DFT results

## trigonal C3 N3 Sn2 Ti8 in #164
r2SCAN results
width of hyperbolic range: 0.00 eV
mean interband ε2 from 800 to 2500 nm: 40

## tetragonal Ni1 Pd4 Ti5 in #123
r2SCAN results
width of hyperbolic range: 0.00 eV
mean interband ε2 from 800 to 2500 nm: 40

## Nb2V3Mo6 in C2/m
r2SCAN results
width of hyperbolic range: 0.00 eV
mean interband ε2 from 800 to 2500 nm: 51

## hexagonal B4 Cr1 V1 in #191
r2SCAN results
width of hyperbolic range: 0.00 eV
mean interband ε2 from 800 to 2500 nm: 49

## YAuIn2 in I4/mmm
r2SCAN results
width of hyperbolic range: 0.00 eV
mean interband ε2 from 800 to 2500 nm: 57

## orthorhombic Mg1 Pt1 Y1 in #62
r2SCAN results
width of hyperbolic range: 0.00 eV
mean interband ε2 from 800 to 2500 nm: 41

## Ba3Mg2Zn4 in C2/m
r2SCAN results
width of hyperbolic range: 0.00 eV
mean interband ε2 from 800 to 2500 nm: 44

## ScPt3In2 in Cmmm
r2SCAN results
width of hyperbolic range: 0.00 eV
mean interband ε2 from 800 to 2500 nm: 37

## Ag2Ga5Al4 in C2/m
r2SCAN results
width of hyperbolic range: 0.00 eV
mean interband ε2 from 800 to 2500 nm: 103

## tetragonal Au1 Hf1 In1 Ti1 in #99
r2SCAN results
width of hyperbolic range: 0.00 eV
mean interband ε2 from 800 to 2500 nm: 35

## tetragonal Ga4 Pt1 Rh3 Sr2 in #115
r2SCAN results
width of hyperbolic range: 0.00 eV
mean interband ε2 from 800 to 2500 nm: 45

## La2YMg9 in R-3m
r2SCAN results
width of hyperbolic range: 0.00 eV
mean interband ε2 from 800 to 2500 nm: 42